Calculations on tetragonal AlReGe (I4mm) with r²SCAN yield a density of 11.14 g/cm³, an energy above competing phases of -22 meV/atom and a cohesive energy of 5.22 eV/atom.

Calculations on tetragonal PdHfH (P4/nmm) with r²SCAN yield a density of 12.43 g/cm³, an energy above competing phases of 1 meV/atom, a cohesive energy of 4.94 eV/atom and a states at Fermi level of 0.26 per eV per atom.

Calculations on orthorhombic Pd<sub>5</sub>Fe (Cmmm) with r²SCAN yield a density of 11.16 g/cm³, an energy above competing phases of -4 meV/atom, a cohesive energy of 4.33 eV/atom and a states at Fermi level of 0.69 per eV per atom.

With r²SCAN, we obtain for orthorhombic AlGaN<sub>2</sub> (Pmc2<sub>1</sub>) a density of 4.76 g/cm³, an energy above competing phases of 3 meV/atom and a cohesive energy of 5.14 eV/atom.

With r²SCAN, we obtain for 312 MAX phase Ti<sub>3</sub>GeC<sub>2</sub> (spin-unpolarized) a density of 5.42 g/cm³, a cohesive energy of 6.48 eV/atom and a states at Fermi level of 0.325 per eV per atom. In experiments on Ti3GeC2 (312 MAX phase, P63/mmc), the density is 5.6 g/cm³.

With r²SCAN, we obtain for L21 MnNi<sub>2</sub>Sb a density of 8.91 g/cm³, an energy above competing phases of 109 meV/atom, a cohesive energy of 3.96 eV/atom and a states at Fermi level of 0.51 per eV per atom.

Calculations on monoclinic Pt<sub>3</sub>Sr<sub>2</sub>O<sub>8</sub> (C2/m) (spin-unpolarized) with r²SCAN yield a density of 8.02 g/cm³ and a cohesive energy of 4.83 eV/atom.

With r2SCAN+U, we obtain for cubic Hf<sub>4</sub>Cu<sub>3</sub>SrO<sub>12</sub> (Im-3) a density of 8.41 g/cm³ and an energy above competing phases of 40 meV/atom.

With r²SCAN, we obtain for Li2SrSiS4 (I-42m) a density of 2.61 g/cm³, an energy above competing phases of -25 meV/atom and a cohesive energy of 4.26 eV/atom. Experimentally, it has a density of 2.661 g/cm³ (tetragonal, X-ray density).

With r²SCAN, we obtain for orthorhombic BaSi2 (Pnma) a density of 3.64 g/cm³, an energy above competing phases of -31 meV/atom and a cohesive energy of 4.25 eV/atom. Experiment gives it a density of 3.68 g/cm³ (orthorhombic BaSi2 type).

With r²SCAN, we obtain for cubic Rh<sub>2</sub>As (Fm-3m) a density of 10.11 g/cm³, an energy above competing phases of -120 meV/atom, a cohesive energy of 5.10 eV/atom and a states at Fermi level of 0.34 per eV per atom.

Calculations on CaNiSi3 (I4mm) with r²SCAN yield a density of 3.82 g/cm³, an energy above competing phases of 13 meV/atom, a cohesive energy of 4.64 eV/atom and a states at Fermi level of 0.27 per eV per atom.